Task: estimate the HSE06-D3(BJ)//r2SCAN+rVV10 result for the etch step (*Ge)Ge(OH)3 + H2O(g) + NH3(g) → *GeH + Ge(OH)4(g) + NH3(g) (H2O breaking the last Ge-Ge back bond, with NH3 as the proton's relay; once the site has reacted with 2 H2O) on Ge(100)-(2×1), with one H on each dimer atom (1.28 nm² cell) (remark: not checked against measurements).
Answer: co-adsorption energy of both molecules before reaction (negative if bound) -1.02 eV

Task: estimate the r2SCAN+rVV10 with HSE06 band edges result for an iridium substitutional on arsenic in monoclinic As₂Se₃ [#12] (4i Wyckoff site, 6 Se neighbours, mean distance 2.68 Å, most favourable growth conditions, Δμ_Ir = -1.58 eV and Δμ_As = -0.31 eV relative to the elemental phases) (remark: the defect may not keep this charge in a larger cell; not checked against measurements).
Answer: formation energy with Fermi level at valence band top (charge +2) 0.66 eV

Task: estimate the BEEF-vdW on rev-vdW-DF2 geometries result for an ordered monolayer of the sulfonic acid C10H5F17O3S (R-SO3H → RSO3* + H*, R = 1H,1H,2H,2H-perfluorodecyl, H* on a surface anion) on bare m-ZrO₂(001) surface (molecular coverage 2.48 nm⁻², 2 per periodic cell) (remark: not checked against measurements; the surface may rebuild to a lower form; includes a rearrangement of the surface).
Answer: reaction energy per molecule (from the uncoated surface and the gas, negative if favourable) -3.04 eV

Q: What does r2SCAN+rVV10 give for a Cl atom (bonded to Mo, and to Hf of the surface; Cl-Mo 2.69 Å, Cl-surface Hf 2.54 Å) of intact adsorbed MoOCl4 on bare monoclinic HfO2(-111) (coverage 0.76 per nm²)?
A: The height above the adsorbate-free surface's top heavy atom is 1.6 Å.

Q: What does r²SCAN give for an In atom (bonded to 5 O; 3.56 Å from the defect) at an O vacancy with two H 3.6 and 3.9 Å away (charge +2; as one H on metal and a hydroxyl; the missing O was bonded to 1 In and 3 Zn; the metals nearest to the vacant site are Zn at 1.7 Å, Zn at 2.2 Å, Zn at 2.2 Å, In at 2.5 Å and Zn at 3.0 Å) in a-In–Ga–Zn–O with cation ratio In:Ga:Zn = 2:1:3 (remark: not checked against measurements; a learned potential made the glass; without the cell's charged background, about 0.2 eV higher per unit of positive charge; with the core hole its sign may differ)?
A: The initial-state In 1s binding-energy shift (relative to its element's mean in the defect-free film) is -0.17 eV and the initial-state In 1s binding-energy shift (relative to the same atom without the defect) is 0.05 eV.

Task: estimate the harmonic transition-state theory on optB88-vdW//rev-vdW-DF2 result for the reaction HI* → H* + I* on Mo(110) precovered with 1.1 PhMe per nm² (surface cell area 1.75 nm²) (remark: the same calculation in rev-vdW-DF2 missed its lab check on clean surfaces' barriers).
Answer: log10 of the forward rate constant in s⁻¹ (200 °C) 12.6, log10 of the forward rate constant in s⁻¹ (300 °C) 12.6, log10 of the forward rate constant in s⁻¹ (400 °C) 12.7 and log10 of the backward rate constant in s⁻¹ (300 °C, per site at unit coverages) -8.9

Q: What does r2SCAN+rVV10 give for antipolar orthorhombic (Pbca) HfO2 with Al on 6.25% of the cation sites and Ta on 6.25% of the cation sites (clamped to the polar phase's (001) plane at 0% biaxial strain, in its own lowest orientation, one quasi-random Hf28Al2Ta2O64 cell) (remark: not checked against measurements)?
A: The energy relative to the polar Pca21 film is 6.9 meV per formula unit.

Task: estimate the harmonic transition-state theory on optB88-vdW//rev-vdW-DF2 result for the decomposition of surface-bound CH₃CH₂OH to surface-bound CH₃CH₂O and H on Ir(111) with 7.8 coadsorbed Cl atoms per nm² (surface cell area 1.03 nm²) (remark: the same calculation in rev-vdW-DF2 missed its lab check on clean surfaces' barriers; the layer rearranges into a higher form than its reference, and a lower one may exist; the search may have missed a lower arrangement of the layer).
Answer: log10 of the forward rate constant in s⁻¹ (200 °C) -0.7, log10 of the forward rate constant in s⁻¹ (300 °C) 1.6, log10 of the forward rate constant in s⁻¹ (400 °C) 3.3, log10 of the backward rate constant in s⁻¹ (300 °C, per site at unit coverages) 9.1 and log10 of the reaction probability per collision from the gas (300 °C, if the layer doesn't block it) -9.0

Q: What does HSE06 give for a lanthanum substitutional on zirconium complexed with a tungsten substitutional on hafnium in HfO₄Zr [#7] (polar orthorhombic phase, Hf and Zr in alternate (001) planes, charge -2, spin 3/2, about C1 symmetry, nucleus: O with 2 Zr at 2.01 to 2.14 Å and 1 W at 2.06 Å, 2.06 Å from the atom with the most spin)?
A: The isotropic ¹⁷O hyperfine coupling a is -3.91 MHz, the axial ¹⁷O hyperfine coupling b (A∥ = a + 2b) is 2.10 MHz, the net spin on the atom (in its Voronoi cell) is 0.110 electrons, the net s spin on the atom (in its PAW sphere) is 0.001 electrons and the net p spin on the atom (in its PAW sphere) is 0.025 electrons.

Task: estimate the PBEsol result for polar orthorhombic (Pca21) ZrO₂ with Al on 6.25% of the cation sites and compensating vacancies on 1.56% of the O sites, with the dopants filling adjacent cation planes in turn, normal to the polar phase's b axis (uniform P → −P switching, O through the cation planes via Pbcm, unstressed Zr₃₀Al₂O₆₃ cell) (remark: the same calculation in r2SCAN+rVV10 missed its lab check; real films switch at far lower fields).
Answer: intrinsic coercive field from the path's steepest slope (forward) 14.0 MV/cm and intrinsic coercive field from the path's steepest slope (backward) 15.9 MV/cm

Task: estimate the r2SCAN+rVV10//rev-vdW-DF2 result for an adsorbed layer of CH₃ on Al-terminated Ni₂Al₃(101̄1) (surface cell area 1.21 nm²) (remark: not checked against measurements; the surface itself rearranges; may be far too high, as forms that rebuild the surface were set aside).
Answer: mean adsorption energy per adsorbate (negative if bound) (11.6 per nm²) -1.67 eV

Task: estimate the r²SCAN result for an In atom (bonded to 6 O; 3.67 Å from the defect) at interstitial H (charge -1; as a hydroxyl; nearest metals Zn at 2.2 Å, In at 2.3 Å, In at 2.6 Å, In at 2.8 Å and In at 3.4 Å) in amorphous In-Zn oxide (In:Zn = 5:1) (remark: not checked against measurements; a learned potential made the glass; it may ionize in a larger cell; metals trap two of the electrons, and in HSE06 such forms are almost never as stable as charge +1; without the cell's charged background, about 0.2 eV higher per unit of positive charge; with the core hole its sign may differ).
Answer: initial-state In 1s binding-energy shift (relative to its element's mean in the defect-free film) -0.21 eV and initial-state In 1s binding-energy shift (relative to the same atom without the defect) 0.09 eV

Task: estimate the optB88-vdW//rev-vdW-DF2 result for the reaction H2* + F* → HF* + H* on Al/Rh-terminated RhAl(110) precovered with 9.9 F per nm² (1.01 nm² cell) (remark: the same calculation in rev-vdW-DF2 missed its lab check on clean surfaces' barriers; the surface itself rearranges; the layer rearranges into a lower form than its reference; the layer has a lower arrangement that the search missed; the barrier may be too high, as the path starts above the reactants' lowest state; the search may have missed a lower arrangement of the layer; may include a further rebuilding of the surface; only an estimate, as no saddle converged).
Answer: reverse activation barrier from the separately adsorbed products 0.74 eV

Task: estimate the r²SCAN result for grain boundary diffusion of N along the Σ5 (210)[001] symmetric tilt grain boundary in fcc Ag (remark: this method missed its lab check).
Answer: segregation energy from its most stable site in bulk Ag (negative if bound) -0.42 eV

Task: estimate the r2SCAN+rVV10 result for Er-substituted polar orthorhombic Hf₀.₅Zr₀.₅O₂ with Er on 6.25% of cation sites and 1.56% of the O sites vacant to compensate it ((111) film, +2% biaxial strain, Hf₁₅Zr₁₅Er₂O₆₃ SQS cell, homogeneous polarization switching via the tetragonal phase) (remark: not checked against measurements).
Answer: switching barrier 32.1 meV per formula unit, energy of the reversed state relative to the start, with the dopants left in place 9.3 meV per formula unit, spontaneous polarization (half the charge switched along c) 43.5 μC/cm² and spontaneous polarization (normal to the film) 24.7 μC/cm²

Task: estimate the RPBE//rev-vdW-DF2 result for the reaction Ru(CH2CHCHCH2)(PhEt)* → Ru(CH2CHCHCH)(PhEt)* + H* on Ru(10-15) precovered with 5.9 NH per nm² (1.69 nm² cell, PhEt: ethylbenzene) (remark: the layer rearranges into a higher form than its reference, and a lower one may exist; the search may have missed a lower arrangement of the layer).
Answer: energy of the transition state relative to the gas-phase reactant 1.03 eV